{"compound": "La4Al3", "space_group": "P6/mmm", "method": "r²SCAN", "current spin polarisation (positive for majority spin) [%]": 0.00}
{"compound": "TaCdBa2O6", "space_group": "Fm-3m", "method": "r²SCAN", "current spin polarisation (positive for majority spin) [%]": 0.00, "smallest principal plasma frequency [eV]": 2.93, "maximum directional plasma frequency ωp,max [eV]": 2.93, "product of bulk resistivity and electron mean free path [10⁻¹⁶ Ω m²]": 20.3, "resistivity–mean free path product along the most favorable axis [10⁻¹⁶ Ω m²]": 20.3, "ρ × λ (worst-case axis) [10⁻¹⁶ Ω m²]": 20.3}
{"compound": "Fe4BaP12", "space_group": "Im-3", "method": "r²SCAN", "current spin polarisation (positive for majority spin) [%]": 6, "smallest principal plasma frequency [eV]": 1.36, "maximum directional plasma frequency ωp,max [eV]": 1.36, "product of bulk resistivity and electron mean free path [10⁻¹⁶ Ω m²]": 60.1, "resistivity–mean free path product along the most favorable axis [10⁻¹⁶ Ω m²]": 60.1, "ρ × λ (worst-case axis) [10⁻¹⁶ Ω m²]": 60.1}
{"compound": "BeTaB", "space_group": "I-4m2", "method": "r²SCAN", "current spin polarisation (positive for majority spin) [%]": 0.00, "smallest principal plasma frequency [eV]": 2.58, "maximum directional plasma frequency ωp,max [eV]": 2.88, "product of bulk resistivity and electron mean free path [10⁻¹⁶ Ω m²]": 42.6, "resistivity–mean free path product along the most favorable axis [10⁻¹⁶ Ω m²]": 39.6, "ρ × λ (worst-case axis) [10⁻¹⁶ Ω m²]": 50.2}
{"compound": "PbGe2Te4", "space_group": "R-3m", "method": "r²SCAN", "current spin polarisation (positive for majority spin) [%]": 0.00, "smallest principal plasma frequency [eV]": 4.31, "maximum directional plasma frequency ωp,max [eV]": 4.42, "product of bulk resistivity and electron mean free path [10⁻¹⁶ Ω m²]": 16.0, "resistivity–mean free path product along the most favorable axis [10⁻¹⁶ Ω m²]": 15.2, "ρ × λ (worst-case axis) [10⁻¹⁶ Ω m²]": 16.4}
{"compound": "PaRuGe", "space_group": "Pnma", "method": "r²SCAN", "current spin polarisation (positive for majority spin) [%]": 0.00, "smallest principal plasma frequency [eV]": 1.95, "maximum directional plasma frequency ωp,max [eV]": 2.09, "product of bulk resistivity and electron mean free path [10⁻¹⁶ Ω m²]": 26.2, "resistivity–mean free path product along the most favorable axis [10⁻¹⁶ Ω m²]": 23.9, "ρ × λ (worst-case axis) [10⁻¹⁶ Ω m²]": 31.9}
{"compound": "InNi4Pa5", "space_group": "P4/m", "method": "r²SCAN", "current spin polarisation (positive for majority spin) [%]": 0.00, "smallest principal plasma frequency [eV]": 2.28, "maximum directional plasma frequency ωp,max [eV]": 3.91, "product of bulk resistivity and electron mean free path [10⁻¹⁶ Ω m²]": 16.3, "resistivity–mean free path product along the most favorable axis [10⁻¹⁶ Ω m²]": 10.2, "ρ × λ (worst-case axis) [10⁻¹⁶ Ω m²]": 23.2}
{"compound": "NbV2", "space_group": "Fd-3m", "method": "r²SCAN+rVV10", "current spin polarisation (positive for majority spin) [%]": 0.00, "rms group velocity of electrons at the Fermi energy [10⁵ m/s]": 1.72, "smallest principal plasma frequency [eV]": 3.27, "product of bulk resistivity and electron mean free path [10⁻¹⁶ Ω m²]": 9.5, "resistivity–mean free path product along the most favorable axis [10⁻¹⁶ Ω m²]": 9.5, "ρ × λ (worst-case axis) [10⁻¹⁶ Ω m²]": 9.5}
{"compound": "Zn3CuC2", "space_group": "P3m1", "method": "r²SCAN", "current spin polarisation (positive for majority spin) [%]": 0.00, "smallest principal plasma frequency [eV]": 0.72, "maximum directional plasma frequency ωp,max [eV]": 7.51, "product of bulk resistivity and electron mean free path [10⁻¹⁶ Ω m²]": 14.0, "resistivity–mean free path product along the most favorable axis [10⁻¹⁶ Ω m²]": 9.4, "ρ × λ (worst-case axis) [10⁻¹⁶ Ω m²]": 899.0}
{"compound": "Ga3Li3Ge", "space_group": "P-4m2", "method": "r²SCAN", "current spin polarisation (positive for majority spin) [%]": 0.00, "smallest principal plasma frequency [eV]": 1.73, "maximum directional plasma frequency ωp,max [eV]": 1.74, "product of bulk resistivity and electron mean free path [10⁻¹⁶ Ω m²]": 106.7, "resistivity–mean free path product along the most favorable axis [10⁻¹⁶ Ω m²]": 100.4, "ρ × λ (worst-case axis) [10⁻¹⁶ Ω m²]": 110.1}
{"compound": "Ag2CuTi6", "space_group": "I4/mmm", "method": "r²SCAN", "current spin polarisation (positive for majority spin) [%]": 0.00, "smallest principal plasma frequency [eV]": 2.22, "maximum directional plasma frequency ωp,max [eV]": 3.22, "product of bulk resistivity and electron mean free path [10⁻¹⁶ Ω m²]": 20.0, "resistivity–mean free path product along the most favorable axis [10⁻¹⁶ Ω m²]": 16.6, "ρ × λ (worst-case axis) [10⁻¹⁶ Ω m²]": 33.2}
{"compound": "IrSi2", "space_group": "Fm-3m", "method": "r²SCAN", "current spin polarisation (positive for majority spin) [%]": 0.00, "smallest principal plasma frequency [eV]": 6.54, "maximum directional plasma frequency ωp,max [eV]": 6.54, "product of bulk resistivity and electron mean free path [10⁻¹⁶ Ω m²]": 10.6, "resistivity–mean free path product along the most favorable axis [10⁻¹⁶ Ω m²]": 10.6, "ρ × λ (worst-case axis) [10⁻¹⁶ Ω m²]": 10.6}